{"compound": "Sn3GeO8", "space_group": "Immm", "system": "interstitial H, in the growth that favours it most", "method": "r²SCAN with HSE06 band edges", "formation energy with the Fermi level at midgap [eV]": -0.41}
{"compound": "VTa9O25", "space_group": "I-4, No. 82", "system": "Ta(V), Δμ at the growth limit of lowest defect ΔHf", "method": "r²SCAN with HSE06 band edges", "formation energy with the Fermi level at midgap [eV]": 0.09}
{"compound": "In2Ca3As4", "space_group": "Pnnm, No. 58", "system": "As(i), Δμ at the growth limit of lowest defect ΔHf", "method": "r²SCAN+rVV10 with HSE06 band edges", "remark": "further charges may be stable", "formation energy with the Fermi level at midgap [eV]": 1.92}
{"compound": "Ta3La2O8S2", "space_group": "Pnnm, No. 58", "system": "F(O), lattice site 8h, frac. coords 0.21 0.72 0.25, in the growth limit where the defect forms most readily", "method": "r²SCAN with HSE06 band edges", "remark": "further charges may be stable", "formation energy with the Fermi level at midgap [eV]": 1.07}
{"compound": "aluminum selenide (Al2Se3)", "space_group": "Cc, No. 9", "system": "V(Al), Wyckoff 4a (0.16, 0.4, 0.49), at the chemical potential limit that most favors the defect", "method": "r²SCAN with HSE06 band edges", "remark": "further charges may be stable", "formation energy with the Fermi level at midgap [eV]": 0.47}
{"compound": "AlZn2CuS4", "space_group": "I-42m, No. 121", "system": "H(i), Δμ at the growth limit of lowest defect ΔHf", "method": "r²SCAN with HSE06 band edges", "formation energy with the Fermi level at midgap [eV]": 2.11}
{"compound": "triclinic silver dimolybdate", "system": "N(O), chemical potentials from equilibrium with the compound's decomposition products, position 2i, (x, y, z) = (0.14, 0.75, 0.84)", "method": "r²SCAN with HSE06 band edges", "formation energy with the Fermi level at midgap [eV]": 3.70}
{"compound": "AlCu2BSe4", "space_group": "I-4, No. 82", "system": "vanadium-on-Cu substitution, Wyckoff 2a (0, 0, 0), at the chemical potential limit that most favors the defect", "method": "r²SCAN with HSE06 band edges", "formation energy with the Fermi level at midgap [eV]": 3.67}